Q: What does r²SCAN+D3(BJ) give for MgHg$_3$S$_2$Se$_2$ in Fmm2?
A: The direction-averaged hole mass m$_h$ (harmonic mean) is 0.190 m0.

Q: What does r²SCAN+D3(BJ) give for Cu$_2$ZrSe$_3$ in C2/m?
A: The direction-averaged hole mass m$_h$ (harmonic mean) is 0.477 m0.

Q: What does HSE06 give for Mg$_2$Zn$_3$O$_5$ in Imm2?
A: The direction-averaged hole mass m$_h$ (harmonic mean) is 1.197 m0, the isotropic shear modulus μ (Hill approximation) is 47.66 GPa, the polycrystalline Young's modulus (Hill) is 128.1 GPa, the Poisson's ratio (Hill) is 0.344, the polycrystalline longitudinal sound velocity is 6.644 km/s and the polycrystalline shear wave velocity is 3.242 km/s.

Task: estimate the AK13 result for Ba3MoO6 in C2/m.
Answer: direction-averaged hole mass m$_h$ (harmonic mean) 2.205 m0

Q: What does r2SCAN give for Cu$_2$MgSiSeTe$_3$ in Cm?
A: The direction-averaged hole mass m$_h$ (harmonic mean) is 0.329 m0.

Task: estimate the r²SCAN+D3(BJ) result for Al4S4IClBr2 in P1 (remark: doubtful).
Answer: direction-averaged hole mass m$_h$ (harmonic mean) 1.264 m0

Task: estimate the r2SCAN result for Mg$_2$Si$_2$As$_3$P in C2.
Answer: direction-averaged hole mass m$_h$ (harmonic mean) 0.292 m0, isotropic shear modulus μ (Hill approximation) 33.93 GPa, polycrystalline Young's modulus (Hill) 87.55 GPa, highest phonon frequency at q = 0 for the cell used in the calculation 452.7 cm⁻¹, ΔE$_{mix}$ vs. I$\bar{4}$2d MgSiP$_2$ and I$\bar{4}$2d MgSiAs$_2$ 2.508 meV atom⁻¹ and Poisson's ratio (Hill) 0.290

Q: What does r²SCAN+D3(BJ) give for RbScGeBr$_6$ in P312 (remark: doubtful)?
A: The direction-averaged hole mass m$_h$ (harmonic mean) is 5.567 m0.

Q: What does LDA give for Ag2Al2SSe3 in C2 (remark: doubtful)?
A: The direction-averaged hole mass m$_h$ (harmonic mean) is 0.399 m0.

Q: What does r2SCAN give for HfSnGe$_2$O$_8$ in Cmm2?
A: The direction-averaged hole mass m$_h$ (harmonic mean) is 1.709 m0.

Task: estimate the r²SCAN+D3(BJ)-ATM result for MgB$_2$SiN$_4$ in I$\bar{4}$2m (remark: doubtful).
Answer: direction-averaged hole mass m$_h$ (harmonic mean) 1.726 m0

Q: What does r2SCAN give for Cs$_3$Bi$_3$Te$_2$SSe$_3$ in Cm (remark: doubtful)?
A: The direction-averaged hole mass m$_h$ (harmonic mean) is 0.902 m0.

Q: What does r2SCAN give for K$_2$SbO$_3$F in I4mm?
A: The direction-averaged hole mass m$_h$ (harmonic mean) is 1.327 m0.

Task: estimate the r2SCAN result for silver(I) cyanide (AgCN) in P6mm.
Answer: direction-averaged hole mass m$_h$ (harmonic mean) 1.264 m0

Q: What does r2SCAN give for CsZnAs in C2/m (remark: doubtful)?
A: The direction-averaged hole mass m$_h$ (harmonic mean) is 0.327 m0.

Task: estimate the r²SCAN+rVV10 result for CdSn2Br6 in C2/m.
Answer: direction-averaged hole mass m$_h$ (harmonic mean) 0.815 m0, isotropic shear modulus μ (Hill approximation) 10.51 GPa, polycrystalline Young's modulus (Hill) 26.75 GPa, highest phonon frequency at q = 0 for the cell used in the calculation 166.2 cm⁻¹ and Poisson's ratio (Hill) 0.272